Calculated properties

When Sc₂AgAl (space group P4/mmm) is calculated with r2SCAN meta-GGA, the N(EF) is 0.57 per eV per atom.